Simulation summary

monoclinic AlNbN2Br2 [Pm], (100) plane strained biaxially by -0.5%
functional: PBE+D3(BJ)
unit cell dimension a: 5.637 angstrom
b: 3.244 angstrom
c-axis length: 5.634 angstrom
D_calc: 4.968 g/cc
average nearest-neighbor distance: 2.183 angstrom
smallest first-neighbour distance of nitrogen: 1.913 angstrom

rhombohedral Mg2SnGeO6 [R3]
functional: DFT (PBE)
unit cell dimension a: 5.182 angstrom
c-axis length: 14.04 angstrom
D_calc: 5.128 g/cc
average nearest-neighbor distance: 1.978 angstrom

orthorhombic Cs2Tl2Br3Cl3 [Fmm2], uniaxial [010] strain of -1.6%
functional: r2SCAN meta-GGA
unit cell dimension a: 11.22 angstrom
b: 11.48 angstrom
c-axis length: 11.48 angstrom
D_calc: 4.583 g/cc
average nearest-neighbor distance: 2.961 angstrom
smallest first-neighbour distance of chlorine: 2.631 angstrom

rhombohedral Y2Sc2GaN5 [R3m]
functional: DFT (PBEsol)
unit cell dimension a: 3.262 angstrom
c-axis length: 39.22 angstrom
D_calc: 5.615 g/cc
average nearest-neighbor distance: 2.267 angstrom
smallest first-neighbour distance of nitrogen: 2.201 angstrom
first-shell N bond distance (max.): 2.377 angstrom

Nb3Sn [Pm-3m]
functional: r2SCAN meta-GGA
unit cell dimension a: 4.212 angstrom
D_calc: 8.833 g/cc
average nearest-neighbor distance: 2.978 angstrom
smallest first-neighbour distance of niobium: 2.978 angstrom
first-shell Nb bond distance (max.): 2.978 angstrom
observed: Nb3Sn (Pm-3n): density 8.92 g/cm³

orthorhombic VSnS4 [Cmmm], pressurized to 1 GPa
functional: DFT (PBEsol)
unit cell dimension a: 8.001 angstrom
b: 8.026 angstrom
c-axis length: 3.726 angstrom
D_calc: 4.136 g/cc
average nearest-neighbor distance: 2.365 angstrom
smallest first-neighbour distance of vanadium: 2.327 angstrom

monoclinic AlIn2GaN4 [Cm]
functional: DFT (PBE)
unit cell dimension a: 12.37 angstrom
b: 3.360 angstrom
c-axis length: 5.868 angstrom
D_calc: 5.889 g/cc
average nearest-neighbor distance: 1.993 angstrom
lattice parameter β (conventional cell): 117.9 deg

trigonal SnGeSSe3 [P3m1], (0001) plane strained biaxially by -1.6%
functional: r2SCAN+D3(BJ)
unit cell dimension a: 3.610 angstrom
c-axis length: 12.37 angstrom
D_calc: 5.473 g/cc
average nearest-neighbor distance: 2.574 angstrom
smallest first-neighbour distance of selenium: 2.557 angstrom
first-shell Se bond distance (max.): 2.651 angstrom

P, free-standing 2D crystal
functional: DFT (PBEsol)
unit cell dimension a: 3.284 angstrom
b: 4.430 angstrom
average nearest-neighbor distance: 2.214 angstrom
thickness excluding van der Waals radii: 2.116 angstrom

MgCuO2 [Pm]
functional: DFT (PBE)
unit cell dimension a: 5.274 angstrom
b: 3.301 angstrom
c-axis length: 11.40 angstrom
D_calc: 4.011 g/cc
average nearest-neighbor distance: 1.953 angstrom
lattice parameter β (conventional cell): 90.86 deg

orthorhombic SnGeSe2 [Pmc2_1], uniaxial [100] strain of -3%
functional: rVV10
unit cell dimension a: 3.959 angstrom
b: 4.701 angstrom
c-axis length: 11.52 angstrom
D_calc: 5.409 g/cc
average nearest-neighbor distance: 2.654 angstrom
smallest first-neighbour distance of selenium: 2.598 angstrom

monoclinic Gd2Zn2O5 [C2/c]
functional: PBE+U
unit cell dimension a: 9.000 angstrom
b: 7.426 angstrom
c-axis length: 7.633 angstrom
lattice parameter β (conventional cell): 100.6 deg